Calculated properties

[LC-ωPBE-D3(BJ)/SMD//B3LYP-D4] NH3-promoted hydrolytic scission of the Si–O bond of Si(OH)2-O in the cyclic cluster Si(OH)2O(SiH2O)2 modelling strained SiO2, in water, 1 M etchant, 3 more waters treated explicitly, associative channel, distinct from the lowest-lying path found (remark: this method missed its lab check): overall free-energy barrier ΔG‡ (25 °C, largest climb from the reactants or any earlier minimum) = 55.0 kJ/mol
[ωB97M-V/C-PCM//B3LYP-D4] HF2⁻-induced Si–Si cleavage of Si(SiH3)F2-SiH3 in water (cluster model for Si), 4 additional explicit water molecules, 1 M etchant, associative mechanism (remark: this method missed its lab check): overall free-energy barrier ΔG‡ (25 °C, largest climb from the reactants or any earlier minimum) = 59.9 kJ/mol, log10 of the Eyring rate constant per bond (s⁻¹) at 25 °C and 1 M etchant = 2.3
[ωB97M-V/C-PCM//B3LYP-D4] splitting of the Sn–N bond of SnF3-NHSn(OH)3 (a molecular model of the oxidised surface of tin nitride) on reaction with HCl in water, 3 extra explicit H2O, [preassociated etchant] = 1 M, via initial coordination of the entering group to the metal (remark: this method missed its lab check; rough, as its top isn't a saddle; the metal has fewer neighbors than in many solids, so may react far more easily than its film; the metal may hold too few waters; ωB97M-V's barriers on metals are below measured ones; forms with a further bridge, which can be much lower, were left out): overall free-energy barrier ΔG‡ (25 °C, largest climb from the reactants or any earlier minimum) = 102.7 kJ/mol, lg(k/s⁻¹) per bond from Eyring theory at 25 °C and c(preassociated etchant) = 1 mol/L = -5.2
[ωB97M-V/SMD//B3LYP-D4] aqueous H2O2 oxidation, with HF participating, of the Si–Ge bond in a cluster mimicking SiGe (Si(OH)3-GeH3), microsolvated by 3 additional waters, 1 M etchant with its components preassociated, oxidation via a stepwise route (remark: this method missed its lab check; ωB97M-V's barriers for Ge and SiGe are far above those from measured etch rates): overall free-energy barrier ΔG‡ (25 °C, largest climb from the reactants or any earlier minimum) = 101.5 kJ/mol, lg(k/s⁻¹) per bond from Eyring theory at 25 °C and c(preassociated etchant) = 1 mol/L = -5.0
[ωB97M-V/C-PCM//B3LYP-D4] H3PO4-mediated Si–N bond cleavage in the Si(OH)3-NHSi(NH2)3 cluster model of SiN_x in water, 3 additional explicit water molecules, 1 M etchant, associative mechanism (remark: this method missed its lab check; ωB97M-V's Si-N barriers are far below those from measured etch rates): overall free-energy barrier ΔG‡ (25 °C, largest climb from the reactants or any earlier minimum) = 51.3 kJ/mol, log10 of the Eyring rate constant per bond (s⁻¹) at 25 °C and 1 M etchant = 3.8
[LC-ωPBE-D3(BJ)/SMD//B3LYP-D4] aqueous-phase scission of the silicon–oxygen bond in Si(OH)2F-OSi(OH)3 (a molecular model for SiO2) by H3PO4, with 1 more explicit water and 1 M etchant, adduct-forming associative path (remark: this method missed its lab check): overall free-energy barrier ΔG‡ (25 °C, largest climb from the reactants or any earlier minimum) = 53.8 kJ/mol, log10 of the Eyring rate constant per bond (s⁻¹) at 25 °C and 1 M etchant = 3.4
[ωB97M-V/SMD//B3LYP-D4] breaking of the Sc-O bond in a cluster model of Sc2O3, Sc(OH)F(H2O)-OSc(OH)2(H2O), on reaction with F⁻ in the aqueous phase, extra explicit waters: 3, etchant: 1 M, path: new group binds to the metal first (remark: this method missed its lab check; the metal has fewer neighbors than in many solids, so may react far more easily than its film; the metal may hold too few waters; ωB97M-V's barriers on metals are below measured ones; forms with a further bridge, which can be much lower, were left out): overall free-energy barrier ΔG‡ (25 °C, largest climb from the reactants or any earlier minimum) = 41.4 kJ/mol, log10 of the Eyring rate constant per bond (s⁻¹) at 25 °C and 1 M etchant = 5.5
[PBE0-D3(BJ)/SMD//B3LYP-D4] the aqueous cleavage of the Ge-O bond of Ge(OH)3-OGe(OH)3 (a cluster model of GeO2) by water, 1 further explicit water, in pure water, an alternative to the lowest path found, associative path (remark: this method missed its lab check): overall free-energy barrier ΔG‡ (25 °C, largest climb from the reactants or any earlier minimum) = 70.2 kJ/mol
[ωB97M-V/C-PCM//B3LYP-D4] breaking of the Si-O bond in a cluster model of SiO2, Si(OH)3-OSi(OH)2F, on reaction with F⁻ in the aqueous phase, 3 additional explicit water molecules, 1 M etchant, associative mechanism (remark: this method missed its lab check): overall free-energy barrier ΔG‡ (25 °C, largest climb from the reactants or any earlier minimum) = 46.4 kJ/mol, log10 of the Eyring rate constant per bond (s⁻¹) at 25 °C and 1 M etchant = 4.7
[r2SCAN-D4/SMD//B3LYP-D4] aqueous Si–N bond cleavage in Si(NH2)(OH)2-NHSiH3 (Si3N4 cluster model) by H2O with the assistance of H3PO4, 3 additional explicit water molecules, 1 M etchant, associative mechanism (remark: this method missed its lab check; another of the molecules may react from a side branch more easily; ωB97M-V's Si-N barriers are far below those from measured etch rates): overall free-energy barrier ΔG‡ (25 °C, largest climb from the reactants or any earlier minimum) = 32.5 kJ/mol, log10 of the Eyring rate constant per bond (s⁻¹) at 25 °C and 1 M etchant = 7.1
[ωB97M-V/SMD//B3LYP-D4] Si-O bond cleavage in Si(OH)3-OH by HF2⁻ in aqueous solution, 6 additional explicit water molecules, 1 M etchant, associative mechanism (remark: this method missed its lab check): overall free-energy barrier ΔG‡ (25 °C, largest climb from the reactants or any earlier minimum) = 53.0 kJ/mol, log10 of the Eyring rate constant per bond (s⁻¹) at 25 °C and 1 M etchant = 3.5, log10 of the bimolecular Eyring rate constant per bond (L mol⁻¹ s⁻¹, 25 °C, dilute limit) = 3.5
[DLPNO-CCSD(T)/CBS//B3LYP-D4 plus ωB97M-V/SMD solvation] aq. ClO⁻ oxidation of SiH(SiH3)(OH)-SiH3 (Si-Si bond, Si cluster model), 3 addl. explicit H2O, 1 M etchant, alt. path (not lowest found), stepwise oxidation (remark: this method missed its lab check; only the oxidant's O transfer was searched, and its Cl transfer may be much faster): overall free-energy barrier ΔG‡ (25 °C, largest climb from the reactants or any earlier minimum) = 44.2 kJ/mol